Calculated properties

[PBEsol ΔSCF on HSE06 geometries] all-amorphous HfO2-on-SiO2 stack, O atom (bonded to 3 Hf at 1.92 to 2.13 Å; 3.9 Å from the defect's centre; 3.2 Å into the amorphous HfO2 from the interface) at an O vacancy (charge +2; 5.5 Å into the amorphous HfO2 from the interface) in a stack (remark: atoms' shifts narrowly missed their lab check; one small model of the interface): core-level O 1s binding-energy shift (relative to the same atom without the defect) = 0.63 eV, initial-state part of the O 1s shift (relative to the same atom without the defect) = 0.66 eV, final-state (screening) part of the O 1s shift (relative to the same atom without the defect) = -0.03 eV
[r²SCAN on r²SCAN+rVV10 geometries] Al3O3N in the amorphous state, reaction Al-O + H2O → Al-OH + H-O of one molecule with one Al-O bond, at one 1.84 Å bond picked as typical, with the attacked Al bonded to 3 O and 1 N, and the leaving O to 3 Al at angles of 112° and 141° to the bond (remark: the same calculation in r2SCAN+rVV10 missed its lab check on reaction energies; a learned potential made the glass; other bonds change too; the search is unsure in glasses with a metal; the molecule falls apart with no barrier): reaction energy (from the free gas and the empty glass, negative if favourable) = 0.92 eV
[HSE06 on r²SCAN+rVV10 geometries] freestanding Hf0.5Zr0.5O2 membrane with (010) faces and 2 cation layers, derived from the polar oIII polymorph (Pca2_1), polar axis c, Hf and Zr in alternate planes, in-plane lattice relaxed, with areas as cut, bare (remark: not checked against measurements; the film left that phase as it relaxed, and what it became depends on the search; the k-mesh can miss a band edge): ionisation energy (mean of both faces) = 8.41 eV, electron affinity (mean of both faces) = 3.45 eV, computed band gap (counting any surface states) = 4.96 eV
[HSE06 on r²SCAN geometries] GaN in P63mc, Cr on Ga's site at the threading screw (c-type) dislocation, Burgers vector [0001], line along [0001], lowest core structure found, one defect per 10.4 Å of line (remark: not checked against measurements): most stable charge state (at the core, Fermi level at mid-gap) = 1 e, most stable charge state (in the bulk, Fermi level at mid-gap) = 1 e, transition level above the bulk valence band (+1/0, at the core) = 1.85 eV, transition level above the bulk valence band (0/-1, at the core) = 2.73 eV, transition level above the bulk valence band (+1/0, in the bulk) = 2.01 eV, transition level above the bulk valence band (0/-1, in the bulk) = 3.01 eV
[PBEsol on HSE06 geometries] ZrSiO4 in I41/amd, vacancy of Zr, charge +1, spin 1/2, about C1 symmetry, nucleus: Zr with 8 O at 2.09 to 2.30 Å, 4.21 Å from the atom with the most spin (remark: the state is in doubt; the isotropic part lacks core polarization): axial ⁹¹Zr hyperfine coupling b (A∥ = a + 2b) = -0.19 MHz
[optB88-vdW//rev-vdW-DF2] loss of one H atom from adsorbed SiH2N(CH3)2 to the surface, forming SiHN(CH3)2* and H*, on Si-terminated CoSi2(111) (remark: the same calculation in rev-vdW-DF2 missed its lab check): activation barrier from the adsorbed reactant = 0.64 eV
[ωB97M-V/SMD//B3LYP-D4] the aqueous oxidation of the Si-Ge bond of SiH2(GeH3)-GeH3 (a cluster model of SiGe) by H2O2 with HF, 3 further explicit waters, etchant at 1 mol/L, its parts already together, one-step oxidation (remark: this method missed its lab check; ωB97M-V's barriers for Ge and SiGe are far above those from measured etch rates): Gibbs energy barrier at 25 °C (largest rise from the reactants or any minimum reached first) = 133.3 kJ/mol, log10 of the Eyring rate per bond in s⁻¹ (25 °C, 1 mol/L of preassociated etchant) = -10.6
[HSE06] beta-Si3N4, point defect As(N), charge +1, spin 1/2, on the N site with 3 Si at a mean 1.73 Å, about C3h symmetry, nucleus: As with 3 Si at 2.18 Å, part of the defect and with the most spin (remark: this charge is never the stable one; the isotropic part lacks core polarization; in a test radical the isotropic part was over 25% off the all-electron value): isotropic ⁷⁵As hyperfine coupling a = 146 MHz, axial ⁷⁵As hyperfine coupling b (A∥ = a + 2b) = 256 MHz